| crystal | symmetry | functional | result |
|---|---|---|---|
| MgZrNi4 | F-43m, no. 216 | r2SCAN | average net Bader charge per Mg atom 1.56 e; average net Bader charge per Zr atom 1.48 e; average net Bader charge per Ni atom -0.76 e |
| AcBi2O4Br | P4/mmm | r2SCAN | average Bader volume of Bi 21.1 Å^3; average Bader volume of Ac 20.5 Å^3; average Bader volume of O 14.2 Å^3; average Bader volume of Br 34.7 Å^3 |
| Ca2MgCu2 | Immm, no. 71 | r2SCAN | average net Bader charge per Ca atom 1.29 e; average net Bader charge per Mg atom 0.83 e; average net Bader charge per Cu atom -1.71 e |
| MnAlSi | I4mm | r2SCAN | formation enthalpy -0.29 eV per atom |